GdRh3H4 (space group Pm-3n, #223) / r²SCAN / calculated density: 9.96 g/cc / E_coh: 4.01 eV atom⁻¹ / density of states at the Fermi energy: 0.47 per eV per atom
Y2SnSe5 (space group I4/mmm) / r2SCAN+rVV10 / calculated density: 5.93 g/cc / energy relative to competing phases: 130 meV per atom / E_coh: 4.61 eV atom⁻¹ / density of states at the Fermi energy: 0.24 per eV per atom
WNiP (space group P-62m, #189) / GGA-PBE / calculated density: 12.17 g/cc / energy relative to competing phases: 30 meV per atom / E_coh: 5.90 eV atom⁻¹ / density of states at the Fermi energy: 0.83 per eV per atom
NaNiSn (space group Pnma, #62) / r²SCAN / calculated density: 5.75 g/cc / E_coh: 3.13 eV atom⁻¹ / density of states at the Fermi energy: 0.389 per eV per atom